Computed values

crystal & case & theory & remark & result \\
\hline
amorphous In-Zn-O with In:Zn = 2:1 & O atom (bonded to 3 In and 1 Zn; 3.44 Å from the defect) at interstitial H (charge -1; as a hydroxyl; nearest metals In at 2.2 Å, In at 2.5 Å, Zn at 2.5 Å, In at 2.9 Å and Zn at 3.2 Å) & LAK on r2SCAN geometries & such values missed their lab check; a learned potential made the glass; it may ionize in a larger cell; metals trap two of the electrons, and in HSE06 such forms are almost never as stable as charge +1; the sign means little, as η is near 1 & quadrupole coupling C_Q of ¹⁷O -2.24 MHz \\
amorphous In-Zn oxide (In:Zn = 1:1) & O atom (bonded to 1 In and 3 Zn; 3.08 Å from the defect) at interstitial H (charge -1; as a hydroxyl; nearest metals In at 2.6 Å, Zn at 2.6 Å, In at 2.6 Å, In at 2.9 Å and Zn at 2.9 Å) & r2SCAN & such values missed their lab check; a learned potential made the glass; metals trap two of the electrons, and in HSE06 such forms are almost never as stable as charge +1; includes a lasting rearrangement of the glass & quadrupole coupling C_Q of ¹⁷O 2.34 MHz; field-gradient asymmetry η 0.70 \\
amorphous In-Ga-Zn-O (In:Ga:Zn = 1:4:1) & O atom (bonded to 2 In and 1 Ga at 1.87 to 2.15 Å), quenched sample no. 5, free of defects & r2SCAN with semicore states & such values missed their lab check; a learned potential made the glass & quadrupole coupling C_Q of ¹⁷O 6.93 MHz \\
amorphous In-Ga oxide (In:Ga = 2:1) & O atom (bonded to 2 In and 1 Ga; to 3 In and 1 Ga without the defect; 3.68 Å from the defect) at an O vacancy holding two H (charge +2; as one H on metal and a hydroxyl; the missing O was bonded to 2 In and 1 Ga; nearest metals Ga at 1.9 Å, In at 2.2 Å, In at 2.2 Å, In at 3.4 Å and In at 3.7 Å) & LAK on r2SCAN geometries & such values missed their lab check; a learned potential made the glass & quadrupole coupling C_Q of ¹⁷O 4.00 MHz \\
amorphous In-Ga-Zn-O (In:Ga:Zn = 3:2:1) & O atom (bonded to 2 In and 1 Ga at 1.86 to 2.12 Å), quenched sample no. 7, free of defects & r2SCAN with semicore states & such values missed their lab check; a learned potential made the glass & quadrupole coupling C_Q of ¹⁷O 5.89 MHz \\
amorphous In-Ga-Zn oxide (In:Ga:Zn = 10:1:1) & O atom (bonded to 3 In and 1 Zn; 3.64 Å from the defect) at an O vacancy (charge +2; the missing O was bonded to 3 In; nearest metals In at 1.8 Å, In at 2.4 Å, In at 2.5 Å, In at 3.2 Å and In at 3.3 Å) & r2SCAN & such values missed their lab check; a learned potential made the glass & quadrupole coupling C_Q of ¹⁷O 3.36 MHz; field-gradient asymmetry η 0.64 \\
amorphous In-Ga-O with In:Ga = 1:5 & O atom (bonded to 3 Ga at 1.86 to 1.91 Å), quenched sample no. 6, free of defects & r2SCAN with semicore states & such values missed their lab check; a learned potential made the glass & quadrupole coupling C_Q of ¹⁷O 7.23 MHz \\
amorphous In-Ga-Zn-O (In:Ga:Zn = 1:2:1) & O atom (bonded to 1 In, 1 Ga and 1 Zn; 3.12 Å from the defect) at an O vacancy (charge 0; the missing O was bonded to 1 In and 2 Ga; nearest metals Ga at 1.5 Å, Ga at 1.6 Å, In at 2.3 Å, Zn at 2.9 Å and Zn at 2.9 Å) & r2SCAN & such values missed their lab check; a learned potential made the glass; the sign means little, as η is near 1 & quadrupole coupling C_Q of ¹⁷O 3.72 MHz; field-gradient asymmetry η 0.94 \\